* bare rutile TiO2(110), reaction Ti(tfac)3* + Htfac(g) → Ti(tfac)4* + H* (on O) (tfac = trifluoroacetylacetonate) at a top Ti atom (originally bonded to 5 O), 1.15 nm² cell: ωB97M-V//r2SCAN+rVV10 (remark: not checked against measurements; a state may be metastable; crowded by its periodic images; sensitive to the slab's thickness) reaction energy of the ligand uptake step -1.13 eV
* ZnF₂ (101) surface, reaction ZnCl* + F* + SiCl4(g) → ZnCl2* + SiFCl3(g) at a top Zn atom (originally bonded to 5 F), simulation cell with a 1.32 nm² cross-section parallel to the surface: r2SCAN+rVV10 (remark: not checked against measurements; a state may be metastable) reaction energy of the ligand uptake step -0.81 eV
* BaF₂ (111) surface, reaction Ba* + TMEDA(g) → Ba(TMEDA)* (TMEDA = tetramethylethylenediamine) at a top Ba atom (originally bonded to 7 F), simulation cell with a 1.48 nm² cross-section parallel to the surface: rev-vdW-DF2//r2SCAN+rVV10 (remark: not checked against measurements) reaction energy of the ligand uptake step -0.81 eV
* chlorinated (1̄11) facet of m-HfO₂ carrying 9.2 Cl per square nanometre, reaction Hf(NH2)3* + Cl* + NH3(g) → Hf(NH2)4* + HCl(g) at a top Hf atom (originally bonded to 4 O and 3 Cl), simulation cell with a 1.31 nm² cross-section parallel to the surface: ωB97M-V//r2SCAN+rVV10 (remark: not checked against measurements; includes the strain of a crowded layer; may include a rearrangement of the surface) reaction energy of the ligand uptake step 0.56 eV
* β-ZrF₄(100) plus one ZrF₄ formula unit, reaction ZrI3* + F* + HI(g) → ZrI4* + HF(g) at the added Zr atom (originally bonded to 6 F), simulation cell with a 1.54 nm² cross-section parallel to the surface: ωB97M-V//r2SCAN+rVV10 (remark: not checked against measurements) reaction energy of the ligand uptake step 0.90 eV
* GaF₃(011̄2) surface at a six-coordinate site, reaction Ga* + TMEDA(g) → Ga(TMEDA)* (TMEDA = tetramethylethylenediamine) at a top Ga atom (originally bonded to 6 F), simulation cell with a 2.01 nm² cross-section parallel to the surface: RPBE//r2SCAN+rVV10 (remark: not checked against measurements) reaction energy of the ligand uptake step -0.46 eV
* bare (100) facet of CaO, reaction CaCl2(NH3)* + NH3(g) → CaCl2(NH3)2* at a top Ca atom (originally bonded to 5 O), simulation cell with a 1.37 nm² cross-section parallel to the surface: r2SCAN+rVV10 (remark: not checked against measurements; a state may be metastable) reaction energy of the ligand uptake step -0.47 eV
* α-AlF₃(011̄2), six-coordinated site, reaction Al* + F* + CH3SH(g) → Al(SCH3)* + HF(g) at a top Al atom (originally bonded to 6 F), simulation cell with a 1.92 nm² cross-section parallel to the surface: HSE06-D3(BJ)//r2SCAN+rVV10 (remark: not checked against measurements) reaction energy of the ligand uptake step 0.67 eV
* SnF4(001), reaction Sn(N2H4)* + N2H4(g) → Sn(N2H4)2* at a top Sn atom (originally bonded to 6 F), 1.65 nm² cell: RPBE//r2SCAN+rVV10 (remark: not checked against measurements) reaction energy of the ligand uptake step -0.57 eV
* bare (111) facet of CuO, reaction CuCl2* + PMe3(g) → CuCl2(PMe3)* at a top Cu atom (originally bonded to 3 O), simulation cell with a 1.39 nm² cross-section parallel to the surface: r2SCAN+rVV10 (remark: not checked against measurements; a state may be metastable; r2SCAN+rVV10 distorts this crystal's cell) reaction energy of the ligand uptake step -0.95 eV
* ScF₃(100) surface at a six-coordinate site, reaction Sc* + F* + Si(CH3)3(OCH3)(g) → Sc(OCH3)* + SiF(CH3)3(g) at a top Sc atom (originally bonded to 6 F), simulation cell with a 1.62 nm² cross-section parallel to the surface: rev-vdW-DF2//r2SCAN+rVV10 (remark: not checked against measurements) reaction energy of the ligand uptake step -0.17 eV
* F-terminated m-HfO₂(1̄11) (18.3 F nm⁻²), reaction Hf* + F* + Hdmae(g) → Hf(dmae)* + HF(g) (dmae = 2-dimethylaminoethoxide) at a top Hf atom (originally bonded to 6 F; already out on the surface, 6.3 Å from its lattice site), with surface reconstruction, 1.31 nm² surface cell: rev-vdW-DF2//r2SCAN+rVV10 (remark: not checked against measurements; the surface has many rebuilt forms, and lower ones may exist; the surface is metastable, as it has a lower form) reaction energy of the ligand uptake step -0.48 eV
* YF₃ (010) surface, reaction Y(HCOO)2* + F* + HCOOH(g) → Y(HCOO)3* + HF(g) at a top Y atom (originally bonded to 8 F), simulation cell with a 1.66 nm² cross-section parallel to the surface: ωB97M-V//r2SCAN+rVV10 (remark: not checked against measurements; a state may be metastable) reaction energy of the ligand uptake step -0.16 eV
* GaN(0001) with 3 F per 4 outermost Ga atoms, reaction Ga(OCH3)* + F* + CH3OH(g) → Ga(OCH3)2* + HF(g) at a top Ga atom (originally bonded to 3 N and 3 F), simulation cell with a 1.40 nm² cross-section parallel to the surface: r2SCAN+rVV10 (remark: not checked against measurements; the polar slab has an unscreened field) reaction energy of the ligand uptake step -0.16 eV
* fluorinated α-Al₂O₃(0001) with 10.2 F/nm², reaction Al(OH)2* + F* + H2O(g) → Al(OH)3* + HF(g) at a top Al atom (originally bonded to 3 F and 3 O), with surface reconstruction, 1.37 nm² surface cell: r2SCAN+rVV10 (remark: not checked against measurements; a state may be metastable; the surface has many rebuilt forms, and lower ones may exist) reaction energy of the ligand uptake step -0.02 eV
* MgF₂ (110) surface, reaction Mg(Me2amd)* + F* + H(Me2amd)(g) → Mg(Me2amd)2* + HF(g) (Me2amd = N,N'-dimethylacetamidinate) at a top Mg atom (originally bonded to 5 F), simulation cell with a 1.58 nm² cross-section parallel to the surface: ωB97M-V//r2SCAN+rVV10 (remark: not checked against measurements; a state may be metastable; crowded by its periodic images) reaction energy of the ligand uptake step 1.72 eV
* CaF2(111), reaction Ca(OCH3)* + F* + Si(CH3)3(OCH3)(g) → Ca(OCH3)2* + SiF(CH3)3(g) at a top Ca atom (originally bonded to 7 F), 1.52 nm² cell: r2SCAN+rVV10 (remark: not checked against measurements) reaction energy of the ligand uptake step 0.26 eV
* CuCl(110), reaction Cu(PMe3)* + PMe3(g) → Cu(PMe3)2* at a top Cu atom (originally bonded to 3 Cl), 1.60 nm² cell: HSE06-D3(BJ)//r2SCAN+rVV10 (remark: not checked against measurements; a state may be metastable; the whole slab distorted, so it may not be the real surface) reaction energy of the ligand uptake step -1.19 eV
* fluorinated MgO(111), with 13.1 F per nm², reaction Mg(CH3)* + F* + Al(CH3)3(g) → Mg(CH3)2* + AlF(CH3)2(g) at a top Mg atom (originally bonded to 3 O and 3 F), 1.22 nm² cell: RPBE//r2SCAN+rVV10 (remark: not checked against measurements) reaction energy of the ligand uptake step 1.31 eV
* β-ZrF₄(100) plus one ZrF₄ formula unit, reaction Zr(CH3COO)2* + F* + CH3COOH(g) → Zr(CH3COO)3* + HF(g) at the added Zr atom (originally bonded to 6 F), simulation cell with a 1.54 nm² cross-section parallel to the surface: r2SCAN+rVV10 (remark: not checked against measurements; crowded by its periodic images) reaction energy of the ligand uptake step -0.47 eV
* fluorinated rutile SnO₂ (110) facet with 9.3 × 10¹⁴ F atoms/cm², reaction SnH3* + F* + SiH4(g) → SnH4* + SiH3F(g) at a top Sn atom (originally bonded to 5 O and 1 F), simulation cell with a 1.29 nm² cross-section parallel to the surface: ωB97M-V//r2SCAN+rVV10 (remark: not checked against measurements; a state may be metastable; sensitive to the slab's thickness; the last uptake includes an O atom's return to its site) reaction energy of the ligand uptake step 0.02 eV
* CoCl₂ (101̄4) surface, reaction Co* + N2H4(g) → Co(N2H4)* at a top Co atom (originally bonded to 5 Cl), simulation cell with a 1.49 nm² cross-section parallel to the surface: RPBE//r2SCAN+rVV10 (remark: not checked against measurements; its electronic state is in doubt) reaction energy of the ligand uptake step -0.58 eV
* MnCl₂ (101̄4) surface, reaction Mn(OH)* + Cl* + H2O(g) → Mn(OH)2* + HCl(g) at a top Mn atom (originally bonded to 5 Cl), simulation cell with a 1.58 nm² cross-section parallel to the surface: ωB97M-V//r2SCAN+rVV10 (remark: not checked against measurements) reaction energy of the ligand uptake step 0.50 eV
* bare (010) surface of β-Ga₂O₃, reaction GaCl3* + CH3CN(g) → GaCl3(CH3CN)* at a top Ga atom (originally bonded to 3 O), simulation cell with a 1.37 nm² cross-section parallel to the surface: HSE06-D3(BJ)//r2SCAN+rVV10 (remark: not checked against measurements; a state may be metastable; the surface is metastable, as it has a lower form) reaction energy of the ligand uptake step -0.28 eV
* β-PbF2(111), reaction Pb* + F* + H(Me2amd)(g) → Pb(Me2amd)* + HF(g) (Me2amd = N,N'-dimethylacetamidinate) at a top Pb atom (originally bonded to 7 F), 1.35 nm² cell: HSE06-D3(BJ)//r2SCAN+rVV10 (remark: not checked against measurements; may include a rearrangement of the surface) reaction energy of the ligand uptake step 0.88 eV
* InF₃ (011̄2) surface, reaction In(dmae)* + F* + Hdmae(g) → In(dmae)2* + HF(g) (dmae = 2-dimethylaminoethoxide) at a top In atom (originally bonded to 6 F), simulation cell with a 1.17 nm² cross-section parallel to the surface: RPBE//r2SCAN+rVV10 (remark: not checked against measurements) reaction energy of the ligand uptake step 0.88 eV
* α-PdCl2(110), reaction Pd* + NMe3(g) → Pd(NMe3)* at a top Pd atom (originally bonded to 4 Cl), 1.55 nm² cell: rev-vdW-DF2//r2SCAN+rVV10 (remark: not checked against measurements; a state may be metastable) reaction energy of the ligand uptake step -0.47 eV
* CoF₂ (110) surface, reaction Co* + F* + HCl(g) → CoCl* + HF(g) at a top Co atom (originally bonded to 5 F), simulation cell with a 1.25 nm² cross-section parallel to the surface: HSE06-D3(BJ)//r2SCAN+rVV10 (remark: not checked against measurements) reaction energy of the ligand uptake step -0.48 eV
* clean bixbyite Y₂O₃(111), reaction YCl3* + NH3(g) → YCl3(NH3)* at a top Y atom (originally bonded to 5 O), simulation cell with a 1.94 nm² cross-section parallel to the surface: r2SCAN+rVV10 (remark: not checked against measurements; a state may be metastable) reaction energy of the ligand uptake step -0.32 eV
* SrF₂ (111) surface, reaction Sr* + F* + SiI4(g) → SrI* + SiFI3(g) at a top Sr atom (originally bonded to 7 F), simulation cell with a 1.29 nm² cross-section parallel to the surface: RPBE//r2SCAN+rVV10 (remark: not checked against measurements) reaction energy of the ligand uptake step -0.45 eV
* NiCl2(10-14) with one added NiCl2 unit, reaction Ni* + TMEDA(g) → Ni(TMEDA)* (TMEDA = tetramethylethylenediamine) at the added Ni atom (originally bonded to 4 Cl), 1.44 nm² cell: r2SCAN+rVV10 (remark: not checked against measurements) reaction energy of the ligand uptake step -2.97 eV
* LaCl₃ (101̄0) surface, reaction La* + Cl* + Hdmae(g) → La(dmae)* + HCl(g) (dmae = 2-dimethylaminoethoxide) at a top La atom (originally bonded to 8 Cl), simulation cell with a 1.96 nm² cross-section parallel to the surface: ωB97M-V//r2SCAN+rVV10 (remark: not checked against measurements) reaction energy of the ligand uptake step -0.36 eV